First-principles data

substitutional P on the Se site in freestanding InSe monolayer; HSE06 hybrid DFT; most positive thermodynamically stable charge 1 e; lower end of the range of stable charges -1 e
wurtzite gallium(III) nitride, K interstitial defect; HSE06 hybrid DFT (remark: a lower state may be missing; this method missed its lab check); highest stable defect charge state 1 e; lowest stable net charge 0.00 e